Computed values

Formula  Symmetry  System  Functional  Calculated band gap [eV]  experiment
O3-CoNaO2  R-3m, #166  -  GW (G₀W₀@PBE)  1.74  -
ZrAlCN  P4/mmm, #123  +1.5% (001) biaxial strain  DFT (LDA)  0.00  -
InBN2  P3m1, #156  -  PBE0  2.17  -
CaTlCl3  Pm-3m, #221  fixed CsCaCl3 cell  DFT-PBE  3.90  -
GeS2-II  -  -  DFT-r2SCAN  2.98  GeS2 (amorphous): optical gap 3.15 eV
perovskite-type NbRbO3  Amm2, #38  -1.5% (001) biaxial strain  DFT-HSE06  3.53  -
Cs4HFI2  Cmmm, #65  -  PBE0@PBE  4.59  -
Co9Fe  Amm2, #38  at a pressure of 6 GPa  DFT (LDA)  0.00  -
GeTaCSn  Pmm2, #25  at a pressure of 20 GPa  DFT (LDA)  0.00  -
ordered In0.5Ga0.5Se0.25Te0.75  Fmm2, #42  at a pressure of 3 GPa  DFT-PBE  0.00  -
NbRuCa2O6  I4/m, #87  fixed Sr2RuNbO6 cell  SCAN  0.00  -
Ni2CoFe  Pmma, #51  +0.8% (001) biaxial strain  DFT-PBEsol  0.00  -